First-principles data

Formula  System  Functional  Remark  Lower limit of log_10[R_uptake(Ru(0001))/R_uptake(GaN)] at 150 °C  Lower limit of log_10[R_uptake(Ru(0001))/R_uptake(GaN)] at 250 °C  Lower limit of log_10[R_uptake(Ru(0001))/R_uptake(GaN)] at 350 °C  Upper limit of log10 of the uptake rate on Ru(0001) over that on GaN at 150 °C  Upper limit of log10 of the uptake rate on Ru(0001) over that on GaN at 250 °C  Upper limit of log10 of the uptake rate on Ru(0001) over that on GaN at 350 °C
bare Ru(0001) versus GaN(0001), with OH on three in four of the top Ga atoms and H2O on the rest  initial uptake of tricarbonyl(trimethylenemethane)ruthenium with no inhibitor, precursor at 10 Pa  transition-state theory on r2SCAN+rVV10 (no better than guessing on published processes)  this method missed its lab check on sticking probabilities; first steps on ideal surfaces, not a film's selectivity; the limits are for a further step that takes 1 s or no time; the slab has a lower form; this approach missed its lab check on selectivity; uptake on Ru(0001) may be too high  14.5  12.7  11.4  18.4  16.1  14.1